formula & system & theory & remark & lattice thermal conductivity perpendicular to the c axis at room temperature [W/mK] & lattice thermal conductivity along the c axis at room temperature [W/mK] \\
\hline
4H-silicon carbide & vanadium atom occupying a C lattice site, 4H phase, k site of the C sublattice, charge state 0, spin moment 3 μ$_{B}$ per defect, V relaxed off-center as in a vacancy–interstitial complex, defect density 1e20 cm⁻³ & HSE06 (partly with r2SCAN force constants) + T-matrix and Boltzmann transport & the same calculation in r2SCAN missed its lab check; leaves out scattering by the defect's spin or reorientation; from a small supercell, whose images affect the defect strongly & 188 & 174 \\